Relaxed structures from a DFT study of interstitial C near the interface of nitrided SiO2 on the polar faces of 4H-SiC

They can include metastable forms and reference structures, such as a clean host or a free molecule. Learned potentials proposed many of the starting structures, and made any amorphous part.

A periodic cell (C167H6N26O124Si244, charge -2), relaxed in HSE06:
567
Lattice="10.6704 11.089 0 -11.524 11.089 0 -0.4669 -0.38 26.8402" pbc="T T T"
C -3.527 11.783 0.566
C 7.575 11.786 0.574
C 0.208 7.941 0.678
C 1.612 13.139 0.735
C 2.864 18.374 0.713
C -0.221 19.029 0.701
C -0.953 2.937 0.828
C -4.758 6.512 0.767
C 3.359 7.305 0.831
C -9.488 13.138 0.756
C -1.389 14.022 0.827
C -5.188 17.619 0.796
C 1.231 5.067 0.886
N -2.715 8.783 0.917
N 8.381 8.785 0.928
N -5.686 9.563 0.9
N 5.419 9.567 0.928
N -0.54 10.965 0.929
C 0.793 16.142 0.892
N -0.971 22.054 0.936
N -1.848 5.815 1.039
N -8.64 10.245 0.977
N 2.476 10.249 0.964
N -6.509 12.464 0.961
N 4.593 12.468 0.957
N -4.417 14.694 1.002
N 6.677 14.693 1.001
N -7.316 15.374 1.01
N 3.774 15.37 1.002
N -2.27 16.91 1.041
Si 4.982 7.839 1.346
Si -6.065 7.851 1.305
Si 2.074 8.486 1.282
Si -1.028 9.274 1.318
Si -3.983 10.001 1.278
Si 7.1 9.998 1.294
Si -1.781 12.212 1.33
Si 9.314 12.226 1.335
Si -1.476 20.374 1.326
Si 0.785 3.348 1.444
Si 2.974 5.609 1.389
Si -3.039 7.07 1.415
Si 4.15 10.743 1.387
Si -6.951 10.762 1.391
Si -9.94 11.413 1.395
Si 1.175 11.388 1.38
Si -4.836 12.992 1.373
Si 6.264 12.987 1.374
Si -7.755 13.696 1.386
Si 3.343 13.669 1.384
Si 0.347 14.411 1.444
Si 2.525 16.6 1.449
Si -3.485 18.163 1.433
Si 1.569 19.637 1.351
Si -2.308 4.135 1.452
Si -0.142 6.25 1.466
Si -2.746 15.223 1.457
Si -5.681 15.874 1.453
Si 5.424 15.861 1.458
Si -0.585 17.334 1.491
C -6.1 7.772 3.218
C 1.989 8.509 3.239
C -0.969 9.24 3.232
C -3.964 10.029 3.206
C 7.146 10.031 3.222
C -1.835 12.22 3.234
C 9.268 12.223 3.239
C 1.57 19.584 3.249
C -1.389 20.326 3.237
C 0.757 3.336 3.314
C -2.258 4.085 3.321
C 2.895 5.559 3.308
C -0.112 6.29 3.328
C -3.116 7.056 3.293
C 5.039 7.791 3.277
C -6.95 10.732 3.276
C 4.15 10.734 3.278
C -9.938 11.465 3.281
C 1.158 11.466 3.271
C -4.807 12.945 3.264
C 6.293 12.943 3.266
C -7.803 13.68 3.285
C 3.292 13.678 3.28
C 0.326 14.42 3.312
C -2.685 15.176 3.324
C -5.658 15.921 3.326
C 5.435 15.915 3.323
C 2.461 16.651 3.316
C -0.539 17.375 3.341
C -3.532 18.147 3.311
Si 0.31 1.612 3.899
Si 2.467 3.846 3.92
Si -0.537 4.567 3.928
Si -3.532 5.328 3.931
Si 4.587 6.076 3.916
Si 1.61 6.794 3.9
Si -1.397 7.536 3.908
Si -4.392 8.297 3.87
Si 6.713 8.302 3.901
Si -7.383 9.006 3.877
Si 3.713 8.996 3.873
Si 0.735 9.729 3.88
Si -2.252 10.483 3.857
Si 8.847 10.49 3.866
Si -5.242 11.231 3.892
Si 5.856 11.224 3.896
Si -8.23 11.964 3.908
Si 2.867 11.951 3.904
Si -0.119 12.688 3.894
Si -3.111 13.441 3.903
Si 7.989 13.441 3.904
Si -6.092 14.186 3.91
Si 5.007 14.174 3.91
Si 2.033 14.914 3.925
Si -0.971 15.647 3.935
Si -3.964 16.421 3.938
Si 4.163 17.15 3.918
Si 1.17 17.874 3.922
Si -1.828 18.626 3.924
Si 0.301 20.827 3.892
C 0.306 1.609 5.793
C 2.452 3.834 5.811
C -0.543 4.57 5.811
C -3.536 5.325 5.812
C 4.587 6.064 5.812
C 1.592 6.793 5.804
C -1.407 7.538 5.799
C -4.4 8.283 5.779
C 6.713 8.288 5.807
C -7.384 9.004 5.785
C 3.713 9.007 5.791
C 0.727 9.739 5.785
C -2.26 10.481 5.764
C 8.845 10.482 5.774
C -5.246 11.228 5.794
C 5.856 11.227 5.799
C -8.229 11.963 5.803
C 2.867 11.963 5.8
C -0.124 12.697 5.788
C -3.109 13.441 5.796
C 7.991 13.44 5.798
C -6.087 14.184 5.802
C 5.01 14.182 5.8
C 2.025 14.923 5.809
C -0.971 15.658 5.816
C -3.961 16.417 5.821
C 4.157 17.152 5.804
C 1.166 17.88 5.812
C -1.828 18.627 5.811
C 0.306 20.825 5.79
Si 0.743 3.338 6.41
Si -2.257 4.085 6.406
Si 2.881 5.566 6.412
Si -0.12 6.307 6.404
Si -3.113 7.051 6.416
Si -6.099 7.785 6.42
Si 5.001 7.787 6.42
Si 2.011 8.514 6.419
Si -0.976 9.259 6.409
Si -3.966 10 6.407
Si 7.138 10.001 6.42
Si -6.953 10.73 6.417
Si 4.145 10.727 6.415
Si -9.938 11.461 6.404
Si 1.157 11.457 6.398
Si -1.832 12.199 6.394
Si 9.27 12.201 6.4
Si 6.285 12.947 6.421
Si -4.815 12.951 6.42
Si -7.793 13.693 6.414
Si 3.305 13.687 6.413
Si 0.312 14.423 6.411
Si -2.688 15.175 6.411
Si -5.67 15.917 6.426
Si 5.43 15.911 6.422
Si 2.453 16.651 6.418
Si -0.55 17.393 6.416
Si -3.538 18.141 6.432
Si 1.585 19.602 6.428
Si -1.401 20.348 6.42
C -1.404 1.107 8.281
C 0.738 3.339 8.296
C -2.268 4.091 8.28
C -5.248 4.822 8.312
C 2.88 5.565 8.297
C -0.132 6.311 8.285
C -3.116 7.047 8.311
C -6.104 7.779 8.312
C 4.996 7.78 8.316
C -9.09 8.513 8.328
C 2.007 8.514 8.322
C -0.978 9.262 8.305
C -3.971 9.997 8.303
C 7.131 10 8.315
C -6.957 10.728 8.316
C 4.143 10.73 8.315
C -9.938 11.455 8.286
C 1.159 11.456 8.28
C -1.834 12.194 8.275
C -4.817 12.953 8.312
C 6.283 12.954 8.312
C -7.788 13.694 8.296
C 3.309 13.694 8.293
C 0.311 14.427 8.294
C -2.695 15.18 8.285
C -5.673 15.912 8.318
C 2.453 16.653 8.297
C -0.558 17.399 8.294
C -3.538 18.135 8.325
C -1.402 20.352 8.316
Si -1.002 2.841 8.864
Si -3.963 3.595 8.933
Si 1.166 5.1 8.884
Si -1.827 5.807 8.924
Si -4.824 6.548 8.938
Si 0.293 8.024 8.941
Si -2.684 8.775 8.931
Si -5.677 9.497 8.944
Si 5.422 9.497 8.946
Si 2.432 10.237 8.947
Si -11.638 10.987 8.938
Si -0.542 10.985 8.927
Si -3.537 11.72 8.93
Si 7.563 11.722 8.937
Si -6.526 12.457 8.939
Si 4.573 12.457 8.936
Si -9.487 13.17 8.886
Si 1.61 13.168 8.882
Si -1.431 13.928 8.863
Si -4.392 14.684 8.936
Si -7.378 15.419 8.946
Si 3.719 15.417 8.944
Si 0.739 16.186 8.888
Si -2.254 16.894 8.936
Si -5.251 17.638 8.946
Si -3.109 19.864 8.944
Si -7.808 7.28 8.955
Si 3.29 7.282 8.951
Si -8.666 10.237 8.956
Si -0.134 19.112 8.954
C -1.014 2.839 10.714
C 1.165 5.112 10.745
C -9.479 13.158 10.748
C 1.618 13.16 10.743
C -1.441 13.927 10.711
C 0.737 16.2 10.748
C -3.959 3.601 10.828
C -1.828 5.803 10.825
C -4.826 6.547 10.832
C 0.277 8.021 10.848
C -2.686 8.783 10.823
C -5.686 9.485 10.845
C 5.414 9.486 10.847
C -11.633 10.995 10.844
C -0.537 10.997 10.831
C -3.537 11.725 10.828
C 7.562 11.727 10.834
C -6.533 12.456 10.835
C 4.566 12.459 10.831
C -4.386 14.689 10.831
C -2.252 16.891 10.837
C -5.249 17.636 10.842
C -3.109 19.871 10.837
C -7.82 7.272 10.861
C 3.279 7.273 10.858
C -8.676 10.23 10.868
C 2.423 10.235 10.856
C -7.377 15.419 10.855
C 3.717 15.42 10.852
C -0.149 19.108 10.863
Si 0.731 3.339 11.137
Si 0.304 14.426 11.135
Si -1.389 1.149 11.436
Si -2.232 4.069 11.434
Si -3.11 7.051 11.418
Si -3.981 10.002 11.445
Si -1.817 12.235 11.428
Si -4.826 12.965 11.437
Si 6.272 12.967 11.435
Si -2.66 15.154 11.435
Si -3.535 18.139 11.434
Si -5.237 4.824 11.468
Si 2.844 5.544 11.48
Si -0.124 6.281 11.474
Si -6.114 7.752 11.488
Si 4.983 7.753 11.49
Si -9.115 8.497 11.486
Si 1.982 8.502 11.468
Si -0.982 9.285 11.457
Si 7.118 10.003 11.451
Si -6.96 10.728 11.46
Si 4.139 10.73 11.452
Si -9.935 11.488 11.503
Si 1.162 11.488 11.491
Si -7.821 13.693 11.459
Si 3.276 13.692 11.454
Si -5.661 15.913 11.477
Si 2.415 16.632 11.485
Si -0.549 17.367 11.488
Si -1.407 20.373 11.477
C 0.728 3.335 12.861
C 0.302 14.421 12.859
C -1.373 1.177 13.335
C -3.107 7.063 13.277
C 1.961 8.496 13.346
C -3.994 10.013 13.331
C 7.106 10.013 13.336
C 4.133 10.717 13.34
C -1.801 12.264 13.326
C -4.845 12.977 13.306
C 6.254 12.979 13.304
C -3.529 18.152 13.299
C -2.199 4.057 13.356
C -5.202 4.833 13.38
C 2.82 5.507 13.413
C -0.135 6.26 13.42
C -6.135 7.721 13.409
C 4.962 7.724 13.414
C -9.135 8.484 13.371
C -0.993 9.321 13.36
C -6.966 10.713 13.35
C -7.84 13.706 13.367
C 3.256 13.705 13.361
C -2.625 15.141 13.353
C -5.622 15.924 13.393
C 2.39 16.592 13.421
C -0.561 17.342 13.44
C -1.415 20.406 13.387
C -9.936 11.51 13.493
C 1.16 11.512 13.476
Si 0.356 1.849 13.888
Si -2.695 2.364 13.923
Si 2.206 3.744 13.874
Si -0.376 4.393 13.891
Si -3.449 5.34 13.902
Si -1.43 7.593 13.928
Si -7.419 8.982 13.926
Si 3.674 8.989 13.913
Si -2.301 10.558 13.929
Si 8.798 10.56 13.942
Si -5.275 11.254 13.939
Si 5.824 11.255 13.934
Si -0.073 12.932 13.879
Si -3.122 13.448 13.919
Si 1.778 14.826 13.873
Si -0.805 15.473 13.889
Si -3.864 16.424 13.919
Si -6.555 5.96 14.047
Si 1.561 6.748 14.043
Si -4.403 8.266 13.955
Si 6.694 8.268 13.964
Si 0.707 9.751 14.043
Si -8.193 11.983 14.003
Si 2.902 11.98 13.991
Si -6.108 14.22 13.989
Si 4.988 14.219 13.98
Si -1.851 18.675 13.956
Si 4.543 5.962 14.055
Si -10.381 9.745 14.068
Si 1.132 17.82 14.081
C 0.734 3.31 15.174
C 0.304 14.388 15.172
H -4.391 8.262 15.434
H 6.71 8.265 15.444
O -3.201 5.488 15.515
O -7.617 8.93 15.549
O 3.461 8.96 15.53
O -3.567 16.55 15.53
O -2.718 2.193 15.562
N -1.637 7.814 15.63
O -2.552 10.743 15.563
O 8.541 10.745 15.575
O -7.885 12.062 15.624
O 3.206 12.062 15.613
O -3.138 13.279 15.557
O 4.534 5.664 15.693
N -5.23 11.505 15.679
N 5.866 11.503 15.675
N -6.155 14.195 15.748
N 4.938 14.192 15.74
O 4.101 16.751 15.684
N -2.021 18.87 15.668
N 1.616 6.821 15.804
N 0.71 9.444 15.784
N 0.311 20.51 15.811
N 1.194 17.876 15.861
Si -3.609 11.843 16.18
Si 7.483 11.847 16.187
H 0.724 3.285 16.262
Si -8.971 8.426 16.287
Si 2.102 8.455 16.262
Si -6.472 12.56 16.293
Si 4.622 12.554 16.277
H 0.289 14.358 16.259
Si -2.152 6.356 16.388
Si -2.54 17.415 16.429
O -0.782 5.467 16.578
Si -0.648 8.793 16.662
Si -6.519 15.578 16.74
Si 4.575 15.578 16.726
O -1.171 16.535 16.693
Si -1.044 19.866 16.695
Si 0.57 6.263 17.078
Si 0.173 17.344 17.182
O -4.984 5.18 17.686
O -2.896 6.791 17.723
O -0.006 7.677 17.652
O -5.394 16.263 17.696
O -0.404 18.771 17.72
O -8.516 8.4 17.814
O 2.554 8.459 17.783
O -1.337 9.693 17.812
O -3.616 11.942 17.757
O 7.465 11.951 17.765
O 3.502 15.006 17.843
O -3.304 17.858 17.751
O -1.734 20.791 17.822
O -6.614 12.612 17.905
O 4.475 12.596 17.89
O -7.588 15.011 17.855
O 1.121 5.622 18.451
Si -4.228 6.343 18.509
Si -4.648 17.427 18.527
O 0.699 16.736 18.615
O -5.153 7.659 18.703
O 5.958 7.657 18.701
Si 3.559 13.649 18.745
O -0.162 11.735 18.792
Si -7.535 13.665 18.776
O 0.252 0.667 18.855
O -9.006 13.029 18.918
O 2.072 13.052 18.906
Si -1.094 10.467 19.206
Si 10.002 10.47 19.226
Si -8.65 8.839 19.348
Si 2.428 8.829 19.338
O -5.08 10.32 19.301
O 5.998 10.313 19.291
O -9.071 10.394 19.347
Si 7.167 11.438 19.261
Si -3.914 11.451 19.258
O 2.048 10.406 19.385
Si 1.275 11.819 19.541
Si -9.814 11.821 19.569
Si -5.578 8.828 19.744
Si 5.503 8.819 19.738
O -2.538 10.814 19.764
O 8.544 10.795 19.758
O -3.659 5.767 19.89
Si 0.693 6.285 19.923
O 3.915 8.747 19.95
O -4.084 16.88 19.928
O 1.38 7.79 20.003
O -7.17 8.773 19.978
Si 0.234 17.45 20.042
O -0.962 6.134 20.09
O -4.112 12.796 20.118
O 6.949 12.765 20.146
O 0.989 18.907 20.085
O -6.913 13.812 20.245
O 4.155 13.81 20.228
O -1.401 17.286 20.157
O -0.381 9.841 20.553
O -0.824 20.904 20.571
Si -2.302 5.467 20.729
O -2.22 3.837 20.837
O -2.606 14.942 20.841
Si -2.74 16.569 20.774
O 2.012 4.279 20.966
O -4.902 8.453 21.149
O 6.186 8.465 21.147
O 0.958 11.999 21.128
O -10.087 11.929 21.169
Si -3.22 2.665 21.339
C 1.388 5.262 21.341
Si -3.622 13.766 21.327
O 0.751 16.74 21.408
Si -10.894 10.678 21.837
Si 0.207 10.715 21.816
Si 4.65 13.645 21.758
Si -6.4 13.651 21.769
O -4.985 14.445 21.878
O 6.071 14.411 21.895
O -2.59 6.079 22.178
O -3.462 10.369 22.164
O 7.615 10.399 22.156
O -6.038 12.107 22.161
O 4.926 12.115 22.224
O -3.01 17.124 22.253
O -2.489 1.812 22.504
Si -4.474 9.171 22.517
Si 6.619 9.187 22.508
O -2.903 12.895 22.488
O 3.51 14.201 22.739
O -0.578 0.069 22.767
O -9.861 9.9 22.814
O 1.279 9.989 22.766
O -0.998 11.164 22.767
O 2.402 7.07 22.871
O -7.469 14.093 22.854
Si -2.558 11.398 23.003
Si 8.534 11.404 23.01
Si 0.84 16.853 23.016
Si 1.395 5.746 23.267
O -5.741 9.785 23.295
O 5.362 9.786 23.308
O -3.754 8.101 23.435
O 7.382 8.133 23.411
Si -3.371 6.545 23.488
Si -6.227 11.298 23.549
Si -3.841 17.653 23.521
O 1.895 17.983 23.47
O 1.857 4.189 23.599
O -0.198 6.072 23.629
Si 4.849 11.276 23.612
O 1.376 15.441 23.556
O -4.723 5.666 23.677
O -5.203 16.828 23.726
O -0.547 17.199 23.756
O -7.792 11.252 23.855
O 3.318 11.183 24.03
Si 2.731 14.731 24.039
Si 3.215 3.571 24.111
Si -9.07 10.339 24.169
Si 1.994 10.281 24.197
Si 2.765 7.385 24.44
O -2.91 11.091 24.568
O 8.192 11.082 24.573
O 4.358 7.214 24.698
O -6.526 7.29 24.682
Si -5.819 5.837 24.836
O -2.477 6.445 24.798
Si -8.117 7.502 24.804
O -5.384 11.934 24.802
O 5.733 11.954 24.809
O 3.748 15.748 24.777
O -2.911 17.586 24.824
O 4.265 4.545 24.865
Si 5.193 5.854 24.888
O 2.355 8.89 24.883
O -8.549 9.03 24.935
O 1.861 6.185 24.971
Si -0.942 6.041 25.061
O 1.056 11.192 25.148
O 2.209 13.593 25.059
Si -1.42 17.125 25.12
O -10.014 11.188 25.153
O -0.476 13.239 25.239
O -8.791 13.51 25.156
O -0.022 2.14 25.253
O -2.786 2.345 25.372
O -3.242 13.435 25.37
O -1.083 4.463 25.504
Si -3.92 11.939 25.527
Si 7.198 11.946 25.537
O -1.54 15.544 25.493
Si 1.45 1.623 25.721
Si 0.997 12.711 25.698
Si -1.326 2.913 25.848
Si -1.785 13.986 25.85
O -0.403 7.175 26.13
O -0.74 18.22 26.147
O -5.015 5.852 26.227
O -5.454 17.06 26.238
O 2.113 17.789 26.151
H 0.82 4.722 26.636
H 0.364 15.77 26.643
